First-principles data

According to DFT-PBEsol, In₂B₂As₃Sb (Fmm2) has a volume of 21.3 Å³/atom.
According to MACE-MPA-0 (machine-learned potential), VPdSi (Pnma) has an energy of formation of -0.54 eV/atom.
According to PBEsol+SOC, NpMn2Ge2 (I4/mmm) (remark: not the ground state) has a density of states within about 0.2 eV of the Fermi level of 1.657 states/eV per atom, a largest spin moment on one atom of 2.937 μB and a largest orbital moment on one atom, in size of 3.179 μB.
According to DFT-r2SCAN, wurtzite zinc monoxide has a hole mass (harmonic mean over directions) of 0.566 m_e. When it is measured, the hole mass is 0.59 m_e (wurtzite).
At the MS-PBEl level, CaMoMnP₂ (I4̄m2) shows a net moment of 0.54 μB/atom.
According to optB86b-vdW, TaCo₂ (Fd3̄m) has a calculated band gap of 0.00 eV.
At the N12 level, Fe₇Pd (I4/mmm) shows a net moment of 2.26 μB/atom.
According to DFT-PBEsol, CrAg₃ (I4/mmm) has a volume of 16.3 Å³/atom.
At the SCAN level, Pb₅Se₂I₆ (C2/m) (lattice fixed to that of Pb₅S₂I₆) (remark: doubtful) shows a hole mass (harmonic mean over directions) of 0.659 m_e.
At the DFT-r2SCAN level, arsenious oxide (As₂O₃) (P6₃mc) (pressure: 12 GPa) shows an onset of strong absorption (10 per μm) of 2.918 eV, a reflectance at 589 nm of 26.54 %, a refractive index at 589 nm of 3.113, an extinction coefficient at 589 nm of 0.182, a refractive index at 193 nm of 2.322 and an extinction coefficient at 193 nm of 2.061. In the lab, As2O3 (claudetite) at ambient pressure shows a refractive index of 1.92 (biaxial crystal).
According to DFT-PBEsol, Ta₂W₃ (R3̄m) (-3% [0001] uniaxial strain) has a volume of 16.1 Å³/atom.
At the DFT-r2SCAN level, IrCu₇ (P4/mmm) (strained +5.4% in shear between [100] and [001]) shows a density of states within about 0.2 eV of the Fermi level of 0.413 states/eV per atom, an energy relative to the unstrained cell of 10.72 meV/atom and a shear stress of 5.319 GPa.
At the PET-MAD-S 1.6 (machine-learned potential) level, ScAgGe₂ (P4/nmm) shows a shear modulus (Hill average) of 43.93 GPa, a Young's modulus (Hill average) of 113.2 GPa, an elastic constant C11 of 138.8 GPa, an elastic constant C12 of 91.55 GPa, an elastic constant C13 of 56.99 GPa and an elastic constant C33 of 122.3 GPa.
According to DFT-r2SCAN, an atomically thin sheet of AgSbGa₂S₅ (biaxially strained in plane by -1%) has an energy relative to the unstrained cell of 1.761 meV/atom and a mean in-plane stress, positive in tension of -1.603 N/m.
At the DFT-PBEsol level, LaO2 (Fm-3m) shows a volume of 15.2 Å³/atom.
According to optB88-vdW, manganese(II) hydride (MnH₂) (I4/mmm) (remark: not the ground state) has a net moment of 0.00 μB/atom.
At the DFT-HSE06 level, NpB₂Ge (R3̄m) shows a net moment of 0.92 μB/atom.
According to HSE06@PBE, Tl₃AsS₃ (R3m) (+1.6% (0001) biaxial strain) has a calculated band gap of 1.30 eV.
According to PET-MAD-S 1.6 (machine-learned potential), HgGaSe₂ (I4/mcm) has a volume of 24.7 Å³/atom.
According to DFT-PBEsol, K₂ZnSnSe₄ (I4̄2m) has a hole mass (harmonic mean over directions) of 0.770 m_e, a shear modulus (Hill average) of 14.36 GPa, a Young's modulus (Hill average) of 36.00 GPa, an elastic constant C11 of 42.20 GPa and an elastic constant C12 of 13.89 GPa.
According to HSE06+D3, elemental selenium (Se) (R3̄) (pressure: 1.5 GPa) has a calculated band gap of 2.09 eV. Measurements on Se (rhombohedral (Se6 rings), R-3) at ambient pressure find a band gap of 1.9 eV.
At the DFT-HSE06 level, Y₃As₂ (R3̄m) shows a bulk modulus of 60 GPa.
According to BEEF-vdW, MnPt5Ga4 (P4/mmm) has an energy of formation of -0.48 eV/atom.
At the DFT (LDA) level, Bi₃S₄ (R3̄m) (+1.6% biaxial strain in (0001), no Poisson relaxation) shows a calculated band gap of 0.00 eV.